triclinic zirconium ruthenium oxide (Zr6RuO) [P-1, triclinic], (110) face by r2SCAN => E_surf 1.80 J/m²
hexagonal intermetallic La3Mg3Ni2Al(20-21) surface [P-62m, hexagonal], without spin polarization by PBEsol => E_surf 0.98 J/m²
monoclinic Ra2P2S6(10-1) surface [P2_1/c, monoclinic] by r2SCAN+rVV10 => E_surf 0.35 J/m²
monoclinic MgNiIr5CdB2(101) surface [P2/m, monoclinic], without spin polarization by r2SCAN (remark: perhaps lowered by a distortion) => E_surf 2.06 J/m²
hexagonal intermetallic Lu2Co3Ga(11-22) surface [P6_3/mmc, hexagonal] by r2SCAN => E_surf 1.78 J/m²
tetragonal intermetallic YPdPt2(111) surface [P4/mmm, tetragonal] by LDA => E_surf 1.90 J/m²
cubic intermetallic ZrMnZn4(110) surface [F-43m, cubic] by r2SCAN => E_surf 1.36 J/m²
orthorhombic intermetallic Ti3Mo2Tc2(010) surface [Cmcm, orthorhombic] by r2SCAN => E_surf 2.63 J/m²
Ti2NF2 MXene(0001) surface by r2SCAN => E_surf 0.04 J/m²
rhombohedral vanadium cobalt zinc silicide (V12Co8ZnSi3) [R-3m, rhombohedral], (10-14) face by r2SCAN => E_surf 2.54 J/m²
ZrGe [Fm-3m], (100) surface by r2SCAN => E_surf 0.99 J/m²
tetragonal Be4Sb2Te3(112) surface [P-4m2, tetragonal] by r2SCAN => E_surf 0.52 J/m²
Sr5O2(AsO4)2 [P4212], (100) surface by r2SCAN => E_surf 0.49 J/m²
cubic strontium lead selenide (SrPbSe2) [Fd-3m, cubic], (100) face by r2SCAN => E_surf 0.31 J/m²
monoclinic Ca2HfSiO6(112) surface [P2_1/c, monoclinic] by r2SCAN => E_surf 1.40 J/m²
monoclinic CaFe3O(PO4)3(001) surface [P2_1/m, monoclinic] by r2SCAN+U => E_surf 0.83 J/m²
orthorhombic Ba3SrAg8Si4S16(010) surface [P222, orthorhombic] by r2SCAN+rVV10 => E_surf 0.54 J/m²
2H-niobium diselenide(0001) surface by optB88-vdW => E_surf 0.23 J/m²
hexagonal intermetallic Zr6CuAu2(21-31) surface [P-62m, hexagonal] by r2SCAN => E_surf 1.69 J/m²
triclinic mercury(II) metavanadate (HgV2O6) [P-1, triclinic], (01-2) face by r2SCAN+rVV10 (remark: perhaps lowered by a distortion) => E_surf 0.66 J/m²
Lu5Pd2Cu2 [I4/mmm], (110) surface by r2SCAN => E_surf 1.22 J/m²
tetragonal lanthanum rhodium boride (LaRh2B2) [I4/mmm, tetragonal], (001) face by PBEsol => E_surf 1.57 J/m²
orthorhombic intermetallic Zr6AgAu2(010) surface [Fmmm, orthorhombic] by r2SCAN => E_surf 1.81 J/m²
tetragonal rhodium iridium platinum phosphide (Rh2Ir2Pt4P3) [I4_1md, tetragonal], (101) face by r2SCAN => E_surf 1.79 J/m²